Calculations on ligand dissociation CuO(acac)* → acac* + CuO* on the (111) facet of Cu (acac: acetylacetonate) with harmonic transition-state theory on rev-vdW-DF2 (remark: this method missed its lab check on barriers; an earlier saddle may be higher) yield a log10 of the forward rate constant in s⁻¹ (200 °C) of 4.2, a log10 of the forward rate constant in s⁻¹ (300 °C) of 5.8, a log10 of the forward rate constant in s⁻¹ (400 °C) of 7.0 and a log10 of the backward rate constant in s⁻¹ (300 °C, per site at unit coverages) of 12.6.